AlTlPAs in Cc | PBEsol | average volume per atom 24.7 A^3/atom
V2Pt3Zn in P4/mmm, -0.75% uniaxial strain along [001] | r²SCAN+SOC | average volume per atom 14.0 A^3/atom
PdTi2Zr in P4/mmm | PET-OMAD-S (machine-learned potential) | average volume per atom 17.1 A^3/atom
ordered Mg0.25Cd0.75S0.5Te0.5 in Amm2 | HSE06 | average volume per atom 29.5 A^3/atom
MoTiZr in P3m1 | r²SCAN+rVV10 | average volume per atom 18.0 A^3/atom
GaBPSb in I2_12_12_1 | PBEsol | average volume per atom 18.6 A^3/atom
WVHf in P4/nmm | MACE-MPA-0 (machine-learned potential) | average volume per atom 17.2 A^3/atom
SrVF6 in R-3m | PBEsol | average volume per atom 12.6 A^3/atom
Ga3CuAs2Se2 in P-4m2 | PBEsol | average volume per atom 22.1 A^3/atom
InSiTe2S in C2, under 2 GPa pressure | rVV10 | average volume per atom 27.5 A^3/atom
zinc-blende SiGe in F-43m, +0.75% uniaxial strain along [110] | SevenNet-l3i5 (machine-learned potential) | average volume per atom 21.9 A^3/atom
Ag2PbSe2 in P-3m1 | HSE06 | average volume per atom 24.8 A^3/atom
AuAg in Pmma | r²SCAN | average volume per atom 17.4 A^3/atom
VIr2Zn in P4/mmm, at 8 GPa | AM05 | average volume per atom 13.1 A^3/atom
RhScLiSb in F-43m | r²SCAN50 | average volume per atom 15.9 A^3/atom
WC-type hafnium monosulfide, under biaxial strain of +1.2% in the (11-20) plane | PET-MAD-S 1.6 (machine-learned potential) | average volume per atom 17.3 A^3/atom